[r²SCAN] (221) CdGa₇Al₇PbAs₁₆ surface (space group C2): surface energy = 0.7 J/m2
[r²SCAN+rVV10] (CO₂)(TeF₆) (space group Cmmm), (100) surface: surface energy = 0.1 J/m2
[r²SCAN] (0001) B₂SeS surface (space group R3m): surface energy = 0.0 J/m2
[r²SCAN] (110) Be₂Ga₂Al₄O₁₁ surface (space group C2/c): surface energy = 1.8 J/m2
[r²SCAN] (101̄4) Zn₁₅Hf₁₆OsO₄₈ surface (space group R3): surface energy = 1.5 J/m2
[r²SCAN] GdHg16Be3PSe19 (space group P1), (1-10) surface: surface energy = 0.2 J/m2
[PBEsol] (102̄) Os₂Si₂TeSe surface (space group P2₁): surface energy = 1.4 J/m2
[r²SCAN] TbIrP (space group I41md), (103) surface: surface energy = 1.5 J/m2
[r²SCAN] (201) KBa₁₅NpW₇O₄₀ surface (space group Cm) (remark: may be polar): surface energy = 0.6 J/m2
[r²SCAN+rVV10] (011̄2) Dy₂Mg₂NiCuBi₄ surface (space group R3m), nonmagnetic calculation: surface energy = 1.0 J/m2
[r²SCAN] (110) MgCoGa₂ surface (space group Pnma), nonmagnetic calculation: surface energy = 1.4 J/m2
[r²SCAN] (101̄0) GeSi₇ surface (space group P6₃mc): surface energy = 1.2 J/m2